Calculated properties

Crystal  Case  Functional  Remark  Result
a-SiO2 with a surface OH coverage of 4.1 per nm²  reaction O-[C5H13O2Si]* + MoO2Cl2 → O-MoOCl2(O[C5H13O2Si])* at a full inhibitor layer of trimethoxy(propyl)silane (bound by Si(nPr)(OMe)3 + H* → SiC5H13O2* + CH4O; 2.8 per nm²), 1.45 nm² periodic slab, gas held at 10 Pa  transition-state theory on r²SCAN+rVV10  not checked against measurements; one patch of a glass that a learned potential made; the product can fall back, so it assumes a further step that takes 1 s; the slab has a lower form; with estimated vibrations  log10 of the net rate per site in s⁻¹ at 250 °C, ignoring competing reactions -11.8; log10 of the net rate per site in s⁻¹ at 400 °C, ignoring competing reactions -12.4; log10 of the net rate per site in s⁻¹ at 550 °C, ignoring competing reactions -12.8
a-Si3N4 with 4.3 NH2/nm² and 4.3 NH/nm²  reaction N-H* + HfCp(NMe2)3 → N-Hf(C5H5)(NMe2)2* + HNMe2 (HfCp(NMe2)3 = (cyclopentadienyl)tris(dimethylamido)hafnium) at a full inhibitor layer of benzenethiol (bound by PhSH + NH2* → C6H5S* + NH3; 3.4 per nm²), 1.16 nm² periodic slab, gas held at 10 Pa  transition-state theory on r²SCAN+rVV10  not checked against measurements; from a constrained structure, not a true saddle; its edge-sharing tetrahedra may be unusually reactive; one patch of a glass that a learned potential made; the final products' energy is unknown; the slab has a lower form; with estimated vibrations  log10 of the net rate per site in s⁻¹ at 150 °C, ignoring competing reactions -80.6; log10 of the net rate per site in s⁻¹ at 250 °C, ignoring competing reactions -66.0; log10 of the net rate per site in s⁻¹ at 350 °C, ignoring competing reactions -56.1